Compound  Case  Functional  Remark  Result
aqueous cleavage of the Ga-O bond of Ga(OH)2(H2O)-OZn(OH)(H2O)2 (a cluster model of an oxide of In, Ga, Zn or Sn, such as IGZO or ITO) by F⁻  1 M etchant, 3 more waters treated explicitly, bond from the metal to the incoming group forms first  ωB97M-V/C-PCM//B3LYP-D4  this method missed its lab check; the metal has fewer neighbors than in many solids, so may react far more easily than its film; the metal may hold too few waters; ωB97M-V's barriers on metals are below measured ones; forms with a further bridge, which can be much lower, were left out  Gibbs free energy barrier at 25 °C (largest rise from the reactants or any preceding minimum) 17.1 kJ/mol; base-10 logarithm of the per-bond Eyring rate in s⁻¹ at 25 °C and an etchant concentration of 1 mol L⁻¹ 9.8
the aqueous oxidation of the Si-Si bond of Si(SiH3)F2-SiH3 (a cluster model of silicon) by ClO⁻  3 further explicit waters, etchant at 1 mol/L, an alternative to the lowest path found, multistep oxidation  LC-ωPBE-D3(BJ)/SMD//B3LYP-D4  this method missed its lab check  Gibbs free energy barrier at 25 °C (largest rise from the reactants or any preceding minimum) 39.9 kJ/mol
aqueous-phase Si–Cl scission of SiH3-Cl by the HF2⁻ ion  3 additional explicit waters, etchant concentration 1 mol/L, associative mechanism, alternative to the lowest-energy path located  DLPNO-CCSD(T)/CBS//B3LYP-D4 plus ωB97M-V/SMD solvation  this method missed its lab check; rough, as a constrained structure stands in for a saddle  Gibbs free energy barrier at 25 °C (largest rise from the reactants or any preceding minimum) 28.4 kJ/mol
the aqueous cleavage of the In-N bond of InCl2(H2O)-NH2 (a cluster model of InN) by HF  3 further explicit waters, etchant at 1 mol/L, a path on which the metal first binds the new group  r²SCAN-D4/SMD//B3LYP-D4  this method missed its lab check; the metal has fewer neighbors than in many solids, so may react far more easily than its film; the metal may hold too few waters; ωB97M-V's barriers on metals are below measured ones  Gibbs free energy barrier at 25 °C (largest rise from the reactants or any preceding minimum) 59.6 kJ/mol; base-10 logarithm of the per-bond Eyring rate in s⁻¹ at 25 °C and an etchant concentration of 1 mol L⁻¹ 2.4
aqueous Sc(OH)2(H2O)-OSc(OH)2(H2O) + HCl reaction (Sc–O cleavage, Sc2O3 cluster model)  pathway with the new ligand coordinating to the metal first, 3 additional explicit waters, preformed etchant complex at 1 mol/L  r²SCAN-D4/SMD//B3LYP-D4  this method missed its lab check; the metal has fewer neighbors than in many solids, so may react far more easily than its film; the metal may hold too few waters; ωB97M-V's barriers on metals are below measured ones; forms with a further bridge, which can be much lower, were left out  Gibbs free energy barrier at 25 °C (largest rise from the reactants or any preceding minimum) 58.4 kJ/mol; lg(k/s⁻¹) per bond from Eyring theory at 25 °C and c(preassociated etchant) = 1 mol/L 2.6
the aqueous cleavage of the Si-N bond of Si(NHSiH3)F2-NHSiH3 (a cluster model of silicon nitride) by HF with H3O⁺  3 further explicit waters, etchant at 1 mol/L, its parts already together, an alternative to the lowest path found, associative path  LC-ωPBE-D3(BJ)/SMD//B3LYP-D4  this method missed its lab check; ωB97M-V's Si-N barriers are far below those from measured etch rates  Gibbs free energy barrier at 25 °C (largest rise from the reactants or any preceding minimum) 54.7 kJ/mol
Si–O bond cleavage in Si(OH)3-OTi(OH)3 (titanium silicate cluster model) by HF in aqueous solution  3 additional explicit H₂O, etchant at 1 mol L⁻¹, associative reaction path  LC-ωPBE-D3(BJ)/SMD//B3LYP-D4  this method missed its lab check; the metal has fewer neighbors than in many solids, so may react far more easily than its film; the metal may hold too few waters; forms with a further bridge, which can be much lower, were left out  Gibbs free energy barrier at 25 °C (largest rise from the reactants or any preceding minimum) 50.4 kJ/mol; base-10 logarithm of the per-bond Eyring rate in s⁻¹ at 25 °C and an etchant concentration of 1 mol L⁻¹ 4.0
aq. H2O2 oxidation of GeH(GeH3)2-SiH3 (Ge-Si bond, SiGe cluster model)  stepwise oxidation mechanism, 3 additional explicit waters, etchant concentration 1 mol/L  ωB97M-V/SMD//B3LYP-D4  this method missed its lab check; ωB97M-V's barriers for Ge and SiGe are far above those from measured etch rates  Gibbs free energy barrier at 25 °C (largest rise from the reactants or any preceding minimum) 131.6 kJ/mol; base-10 logarithm of the per-bond Eyring rate in s⁻¹ at 25 °C and an etchant concentration of 1 mol L⁻¹ -10.3; log k2 (Eyring, per bond, k2 in M⁻¹ s⁻¹, 25 °C, infinite dilution) -10.3
the aqueous cleavage of the Si-N bond of Si(NH2)(OH)2-N(SiH3)2 (a cluster model of silicon nitride) by H3PO4  3 further explicit waters, etchant at 1 mol/L, associative path  ωB97M-V/C-PCM//B3LYP-D4  this method missed its lab check; probably overstates the barrier, as another protonated group would leave first; ωB97M-V's Si-N barriers are far below those from measured etch rates  Gibbs free energy barrier at 25 °C (largest rise from the reactants or any preceding minimum) 46.1 kJ/mol; base-10 logarithm of the per-bond Eyring rate in s⁻¹ at 25 °C and an etchant concentration of 1 mol L⁻¹ 4.7
aqueous cleavage of the Al-O bond of Al(OH)2(H2O)-OSi(OH)3 (a cluster model of a silicate of Al) by acetic acid  1 M etchant, 3 more waters treated explicitly, bond from the metal to the incoming group forms first  ωB97M-V/SMD//B3LYP-D4  this method missed its lab check; the metal has fewer neighbors than in many solids, so may react far more easily than its film; the metal may hold too few waters; ωB97M-V's barriers on metals are below measured ones; forms with a further bridge, which can be much lower, were left out  Gibbs free energy barrier at 25 °C (largest rise from the reactants or any preceding minimum, including off-path minima) 43.2 kJ/mol; base-10 logarithm of the per-bond Eyring rate in s⁻¹ at 25 °C and an etchant concentration of 1 mol L⁻¹ 5.2
the aqueous cleavage of the Si-N bond of SiH2(NH2)-NHSiH3 (a cluster model of hydrogen-rich nitride or polysilazane) by HF  3 further explicit waters, etchant at 1 mol/L, associative path  PBE0-D3(BJ)/SMD//B3LYP-D4  this method missed its lab check; probably overstates the barrier, as another protonated group would leave first; ωB97M-V's Si-N barriers are far below those from measured etch rates  Gibbs free energy barrier at 25 °C (largest rise from the reactants or any preceding minimum) 56.0 kJ/mol; base-10 logarithm of the per-bond Eyring rate in s⁻¹ at 25 °C and an etchant concentration of 1 mol L⁻¹ 3.0
the aqueous oxidation of the Si-Si bond of SiH2(OH)-Si(SiH3)2GeH3 (a cluster model of SiGe) by peracetic acid  3 further explicit waters, etchant at 1 mol/L, an alternative to the lowest path found, one-step oxidation  ωB97M-V/C-PCM//B3LYP-D4  this method missed its lab check  Gibbs free energy barrier at 25 °C (largest rise from the reactants or any preceding minimum) 106.4 kJ/mol
Si-Si bond breaking in Si(OSiH3)(SiH3)2-SiH3 (cluster model of Si with a native oxide overlayer, etchant: HF2⁻, solvent: water)  explicit solvation by 3 further H2O, 1 mol dm⁻³ etchant, direct mechanism involving no adduct, as an alternative to the lowest route found  LC-ωPBE-D3(BJ)/SMD//B3LYP-D4  this method missed its lab check  Gibbs free energy barrier at 25 °C (largest rise from the reactants or any preceding minimum) 124.2 kJ/mol
Si–O bond cleavage in Si(OH)2F-OSi(OH)3 (a cluster model of SiO2) by OH⁻ in aqueous solution  3 additional explicit H₂O, etchant at 1 mol L⁻¹, associative reaction path  LC-ωPBE-D3(BJ)/SMD//B3LYP-D4  this method missed its lab check  Gibbs free energy barrier at 25 °C (largest rise from the reactants or any preceding minimum) 43.8 kJ/mol; base-10 logarithm of the per-bond Eyring rate in s⁻¹ at 25 °C and an etchant concentration of 1 mol L⁻¹ 5.1
the aqueous cleavage of the Ga-Sb bond of GaCl2(H2O)-SbH2 (a cluster model of GaSb) by H3PO4  3 further explicit waters, etchant at 1 mol/L, direct path with no adduct  LC-ωPBE-D3(BJ)/SMD//B3LYP-D4  this method missed its lab check; a lower path may exist; the metal has fewer neighbors than in many solids, so may react far more easily than its film; the metal may hold too few waters; ωB97M-V's barriers on metals are below measured ones  Gibbs free energy barrier at 25 °C (largest rise from the reactants or any preceding minimum, including off-path minima) 113.0 kJ/mol; base-10 logarithm of the per-bond Eyring rate in s⁻¹ at 25 °C and an etchant concentration of 1 mol L⁻¹ -7.0
the aqueous cleavage of the Si-N bond of Si(NHSiH3)(NH2)2-NH2 (a cluster model of silicon nitride) by acid hydrolysis with H3O⁺  3 further explicit waters, etchant at 1 mol/L, an alternative to the lowest path found, associative path  PBE0-D3(BJ)/SMD//B3LYP-D4  this method missed its lab check; ωB97M-V's Si-N barriers are far below those from measured etch rates  Gibbs free energy barrier at 25 °C (largest rise from the reactants or any preceding minimum) 32.2 kJ/mol